DFT results

1. cubic boron arsenide, Sn-for-B substitution, ground-state configuration in each charge state: HSE06 (remark: not checked against measurements) relaxation volume for q = +1, E_F at the VBM 24.4 Å3, charge-state +1 relaxation volume, Fermi level pinned to the conduction band edge 23.3 Å3, formation energy shift per percent of tensile biaxial (001) strain, q = +1, at E_F = E_V -337 meV/%, slope of defect formation energy vs. tensile strain, uniaxial stress along [110], charge +1, Fermi level at the valence band edge -165 meV/%
2. beta-gallium oxide, N–Ge complex (N_{O}–Ge_{Ga}), ground-state configuration in each charge state: DD-r2SCAN (remark: the pair may not be bound; not checked against measurements) relaxation volume for q = +2, E_F at the VBM 1.7 Å3, charge-state +2 relaxation volume, Fermi level pinned to the conduction band edge 16.1 Å3, formation energy shift per percent of tensile biaxial (001) strain, q = +2, at E_F = E_V -144 meV/%, slope of defect formation energy vs. tensile strain, uniaxial stress along [100], charge +2, Fermi level at the valence band edge -92 meV/%
3. α-alumina [R-3c, no. 167], N–Cl complex (N_{O}–Cl_{O}), ground-state configuration in each charge state: r2SCAN (remark: not checked against measurements) relaxation volume for q = +1, E_F at the VBM 13.8 Å3, charge-state +1 relaxation volume, Fermi level pinned to the conduction band edge 21.8 Å3
4. 4H-silicon carbide, N–Cl complex (N_{C}–Cl_{C}), ground-state configuration in each charge state: DD-r2SCAN (remark: not checked against measurements) relaxation volume for q = +2, E_F at the VBM 11.5 Å3, charge-state +2 relaxation volume, Fermi level pinned to the conduction band edge 12.5 Å3, formation energy shift per percent of tensile biaxial (001) strain, q = +2, at E_F = E_V -383 meV/%, strain derivative of the defect formation energy for uniaxial stress along [100] (tensile strain positive), charge state +2, E_F at the VBM, minimum over defect orientations -294 meV/%, maximum strain derivative of the defect formation energy over orientations, uniaxial tension along [100], charge state +2, Fermi level at the VBM -66 meV/%
5. alpha-quartz SiO2 [P3221], Zr on Si's site next to interstitial O, in its lowest form at each charge: r2SCAN (remark: not checked against measurements) relaxation volume for q = -1, E_F at the VBM 32.6 Å3, charge-state -1 relaxation volume, Fermi level pinned to the conduction band edge 17.7 Å3
6. zircon-type ZrSiO4, vacancy–F complex (V_{O}–F_{O}), ground-state configuration in each charge state: r2SCAN (remark: not checked against measurements) relaxation volume for q = +3, E_F at the VBM 5.1 Å3, charge-state +3 relaxation volume, Fermi level pinned to the conduction band edge 18.4 Å3, formation energy shift per percent of tensile biaxial (001) strain, q = +3, at E_F = E_V -103 meV/%, strain derivative of the defect formation energy for uniaxial stress along [100] (tensile strain positive), charge state +3, E_F at the VBM, minimum over defect orientations -84 meV/%, maximum strain derivative of the defect formation energy over orientations, uniaxial tension along [100], charge state +3, Fermi level at the VBM -14 meV/%
7. bixbyite yttrium oxide, Ge–Al complex (Ge_{Y}–Al_{Y}), ground-state configuration in each charge state: r2SCAN (remark: not checked against measurements) relaxation volume for q = +1, E_F at the VBM -23.6 Å3, charge-state +1 relaxation volume, Fermi level pinned to the conduction band edge -19.3 Å3, lowest (most negative or least positive) strain derivative of the formation energy among defect orientations, (001) biaxial tension, charge state +1, Fermi level at the valence band maximum 161 meV/%, maximum dE_f/dε over defect orientations for biaxial tensile strain in the (001) plane, q = +1, E_F at the VBM 312 meV/%, strain derivative of the defect formation energy for uniaxial stress along [110] (tensile strain positive), charge state +1, E_F at the VBM, minimum over defect orientations 29 meV/%, maximum strain derivative of the defect formation energy over orientations, uniaxial tension along [110], charge state +1, Fermi level at the VBM 175 meV/%
8. rutile GeO2 [P42/mnm], Cl on O's site next to a vacancy of O, in the lowest form on its migration path: DD-r2SCAN (remark: not checked against measurements) relaxation volume for q = +1, E_F at the VBM 6.0 Å3, charge-state +1 relaxation volume, Fermi level pinned to the conduction band edge 14.4 Å3